isolated slab with 8 metal-atom layers built from bulk ferroelectric Pca21 HfO2 in the (101) orientation, polar axis c, with 3 NH3 taken up on each face per 36 Å² cell by r²SCAN+rVV10 (remark: not checked against measurements) → energy of the crystal that it was cut from relative to the bulk monoclinic (P21/c) phase 44.8 meV per cation
unsupported (101) nanosheet comprising 8 cationic layers of t-ZrO2 (P42/nmc), indexed on a 3.6 × 3.6 × 5.2 Å cell, with 4 × (O replaced by 2 F) on each face per 45 Å² cell by r²SCAN+rVV10 (remark: not checked against measurements) → energy of the crystal that it was cut from relative to the bulk monoclinic (P21/c) phase 60.9 meV per cation
isolated slab with 3 metal-atom layers built from bulk ferroelectric Pca21 Hf0.5Zr0.5O2 in the (001) orientation, polar axis c, Hf and Zr in alternate planes, bare by LDA on r²SCAN+rVV10 geometries (remark: not checked against measurements) → energy of the crystal that it was cut from relative to the bulk monoclinic (P21/c) phase 43.9 meV per cation